* bare TiN(100), reaction MoO2Cl2 → MoO2Cl* + Cl* at a full inhibitor layer of isopropanol (bound by iPrOH → C3H7O* + ½ H2; 5.0 per nm²), 1.78 nm² cell, gas at 10 Pa: transition-state theory on rev-vdW-DF2//r2SCAN+rVV10 (remark: not checked against measurements; from a constrained structure, not a true saddle; its electronic state is in doubt; the adsorbed precursor is ionized, so this holds only at about one per cell; the product can fall back, so it assumes a further step that takes 1 s; the top may be a constrained point on the way into the layer; with estimated vibrations) log10 of the net rate per site in s⁻¹, ignoring competing reactions (250 °C) -12.7, log10 of the net rate per site in s⁻¹, ignoring competing reactions (400 °C) -13.0, log10 of the net rate per site in s⁻¹, ignoring competing reactions (550 °C) -13.2
* a-HfO2 with a surface OH coverage of 6.7 per nm², reaction Hf(NEtMe)4 → HfC12H32N4(H)* (in which the surface's O-H bond parts, with what it took from the surface in brackets; Hf(NEtMe)4 = tetrakis(ethylmethylamido)hafnium), 1.19 nm² cell: optB88-vdW//r2SCAN+rVV10 (remark: not checked against measurements; one patch of a glass that a learned potential made) reaction energy (from the separated reactants to the adsorbed products) -2.92 eV
* bare Ru(0001), reaction Hf(NMe2)4 → Hf(NMe2)3* + NMe2* (Hf(NMe2)4 = tetrakis(dimethylamido)hafnium) at a full inhibitor layer of 1,3-diisopropylimidazol-2-ylidene (bound by IiPr → C9H15N2* + ½ H2; 1.9 per nm²), 1.57 nm² cell, gas at 10 Pa: transition-state theory on rev-vdW-DF2//r2SCAN+rVV10 (remark: not checked against measurements; from a constrained structure, not a true saddle; the final products' energy is unknown; with estimated vibrations) log10 of the net rate per site in s⁻¹, ignoring competing reactions (150 °C) -57.0, log10 of the net rate per site in s⁻¹, ignoring competing reactions (250 °C) -47.4, log10 of the net rate per site in s⁻¹, ignoring competing reactions (350 °C) -40.8
* fluorine-functionalized amorphous SiO2 at a coverage of 4.1 F/nm², reaction Ru(PhEt)(Et-chd) → Ru(PhEt)* + Et-chd (Ru(PhEt)(Et-chd) = (1-ethyl-1,4-cyclohexadiene)(ethylbenzene)ruthenium), 1.45 nm² cell: optB88-vdW//r2SCAN+rVV10 (remark: r2SCAN+rVV10 missed its lab check on barriers; a higher saddle may lie on the way; a lower path may exist; a structure isn't fully relaxed; an unconfirmed saddle; one patch of a glass that a learned potential made; the slab has a lower form) transition-state energy (relative to the separated reactants) 0.89 eV
* clean W(110), reaction [C6H5N]H* + Ta(NtBu)(NMe2)3 → [C6H5N]Ta(NtBu)(NMe2)2* + HNMe2 (Ta(NtBu)(NMe2)3 = (tert-butylimido)tris(dimethylamido)tantalum) at a full inhibitor layer of aniline (bound by aniline → C6H6N* + ½ H2; 2.7 per nm²), less one molecule per cell,, 1.48 nm² cell, gas at 10 Pa: transition-state theory on r2SCAN+rVV10 (remark: not checked against measurements; from a constrained structure, not a true saddle; its electronic state is in doubt; with estimated vibrations) log10 of the net rate per site in s⁻¹, ignoring competing reactions (150 °C) -0.8, log10 of the net rate per site in s⁻¹, ignoring competing reactions (250 °C) -2.0, log10 of the net rate per site in s⁻¹, ignoring competing reactions (350 °C) -2.7
* Cu(100) with a c(2×2) Cl overlayer at half-monolayer coverage in fourfold hollows, reaction Ru(tmm)(CO)3 → Ru(tmm)(CO)2* + CO* (and then CO leaves to the gas; Ru(tmm)(CO)3 = tricarbonyl(trimethylenemethane)ruthenium), 1.01 nm² cell: r2SCAN+rVV10 Bader charge of the reacting Cu atom at the transition state 0.69 e, Bader charge of the reacting Ru atom at the transition state 0.75 e, Bader charge of the reacting C atom at the transition state 1.06 e